Simulation summary

formula & symmetry & system & functional & result \\
\hline
rhombohedral Sc$_{2}$In$_{2}$Al$_{3}$N$_{7}$ & R3m & -3% (0001) biaxial strain, out-of-plane dimension fixed & DFT-PBEsol & hole mass (harmonic mean over directions) 0.607 m_e; energy relative to the unstrained cell 35.30 meV/atom; mean in-plane stress, positive in tension -19.13 GPa \\
orthorhombic ordered W$_{0.75}$Mo$_{0.25}$O$_{3}$ & Pmm2 & -4.5% (001) biaxial strain, out-of-plane dimension fixed & DFT-PBE & computed smallest direct gap 0.293 eV \\